CH3C adlayer on the Al/Ru-terminated RuAl(110) surface, periodic surface cell of 1.01 square nanometres
functional: rev-vdW-DF2
remark: not checked against measurements; a forced packing, past saturation; lies above a mixture of thinner and denser layers in rev-vdW-DF2
E_f per adsorbate at 10.9 nm⁻² (average, referenced to CH4(g) and H2(g)): 2.18 eV

clean Si(111)-2×2 with adatoms, reaction GeH3SiH3(g) → GeH2SiH3* + H* (dissociative adsorption; GeH2SiH3 goes to the Si adatom and H to the Si rest atom) at an adatom and the nearest rest atom (bare Si and bare Si), 1.54 nm² cell
functional: transition-state theory on RPBE//r2SCAN+rVV10
remark: r2SCAN+rVV10 missed its lab check on barriers
log10 of the rate in s⁻¹ per unoccupied site for gas-phase reactant at 1 Torr crossing the barrier at 400 °C: -1.7
log10 of the rate in s⁻¹ per unoccupied site for gas-phase reactant at 1 Torr crossing the barrier at 600 °C: -0.8
log10 of the rate in s⁻¹ per unoccupied site for gas-phase reactant at 1 Torr crossing the barrier at 800 °C: -0.1
log10 of the rate in s⁻¹ per unoccupied site for gas-phase reactant at 1 Torr crossing the barrier at 1000 °C: 0.4

baddeleyite-type hafnia, Sc at the Hf position adjacent to Si at the Hf position (Sc_Hf–Si_Hf), charge -2, spin 1/2, about C1 symmetry, nucleus: O with 3 Hf at 2.07 to 2.13 Å, 2.8 Å from the atom with the most spin
functional: r2SCAN on HSE06 geometries
¹⁷O CQ: 0.97 MHz
N↑ − N↓ in the atom's Voronoi cell: 0.048 electrons

MoF6 on CH3-covered, Si-terminated Mo3Si(110) (CH3 coverage 5.9 nm⁻²), periodic surface cell of 1.35 square nanometres
functional: optB88-vdW//rev-vdW-DF2
remark: the same calculation in rev-vdW-DF2 missed its lab check on clean surfaces; the layer rearranges into a higher form than its reference, and a lower one may exist
binding energy to the surface (negative if bound): -1.86 eV
shift in adsorption energy vs. the clean surface (positive if weaker): 0.36 eV

alpha-aluminum oxide in R-3c, N at the O position adjacent to Zr at the Al position (N_O–Zr_Al), charge +1, spin 1/2, about C1 symmetry, nucleus: Al with 5 O at 1.86 to 2.00 Å and 1 N at 1.91 Å, 1.91 Å from the atom with the most spin
functional: r2SCAN on HSE06 geometries
quadrupole coupling constant CQ(²⁷Al): -5.10 MHz
N↑ − N↓ in the atom's Voronoi cell: -0.001 electrons

the gas-phase dissociation Si(OMe)3(Me-amd)⁻ → Si(OMe)2(Me-amd) + OCH3⁻, Me-amd: N,N'-dimethylacetamidinato
functional: ωB97M-V//ωB97X-D3(BJ)
remark: not checked against measurements; the ion is at best metastable; a dipole-bound anion wouldn't show in this basis
energy change on dissociation at 0 K: 2.67 eV

reaction (CH3)2NNH2* → N(CH3)2* + NH2* on Ir(111) precovered with 1.9 hfac per nm², 1.61 nm² cell, hfac: hexafluoroacetylacetonate
functional: harmonic transition-state theory on r2SCAN+rVV10//rev-vdW-DF2
remark: the same calculation in rev-vdW-DF2 missed its lab check on clean surfaces' barriers; any barrier to entering the layer is left out; may be too fast, as any rise to the separated fragments isn't counted
log₁₀ of the reaction probability per gas-surface collision at 300 °C, without blocking by the layer: 0.0

perovskite superlattice with SrTiO3 and SrZrO3 layered parallel to the (110) plane, 2:2 layering, zero stress, Pc, pc axes labelled a ≤ b, monodomain at 0 K, strain held fixed
functional: GGA-PBEsol
remark: the same calculation in r2SCAN+rVV10 missed its lab check; the cell is polar, so this may be a frozen ferroelectric's response; omits the quantum motion that keeps real SrTiO3 non-polar
relative permittivity perpendicular to the layers, evaluated between ±1 MV/cm: 80.9
electric-field-induced polarisation along the stacking direction at 1 MV/cm: 7.07 μC/cm2
volumetric energy density on charging to 1 MV cm⁻¹ perpendicular to the layer planes: 3.48 J/cm³

beta-silicon nitride in P63/m, P at the Si position (P_Si), charge state -3, off-site P (interstitial–vacancy-like), free-carrier scattering neglected, defect concentration 1×10²⁰ cm⁻³, directionally averaged
functional: PBEsol (partly with r2SCAN force constants) + T-matrix and Boltzmann transport
remark: the same calculation in r2SCAN missed its lab check on dopants that give free carriers; the defect's scattering is probably a little low; may not be converged in the phonon mesh; this method makes the pure crystal's conductivity far too high
1/κ_defective − 1/κ_pristine at room temperature: 8.7 m K/kW

titanium tantalum nitride TiTaN2 in I41/amd, In_i migration, atomically ordered alloy
functional: r²SCAN
Bader charge on In in the most stable configuration: 1.66 e
local magnetic moment on In in the most stable configuration: 0 μB
defect relaxation volume in the ground state: 29.0 Å3
closest In-N contact in the lowest-energy structure: 2.20 angstrom

LaAlO3 in the amorphous state, one Ar atom
functional: PBE0-D3(BJ) on r2SCAN+rVV10 geometries
remark: not checked against measurements; a learned potential made the glass; in some cells one of the path's saddles is unconfirmed, so the barrier may be too low
overall permeation barrier along the optimal minimum-energy path (MEP) through the glass, referenced to the isolated gas species (5-cell median): 3.37 eV

adsorbate-free Nb(110), reaction H2O → OH* + H* (dissociative adsorption), 1.23 nm² simulation cell
functional: r2SCAN+rVV10
d(H–O) at the TS (bond cleaved): 1.10 angstrom
lower bound on the imaginary frequency of the transition state: 489 cm⁻¹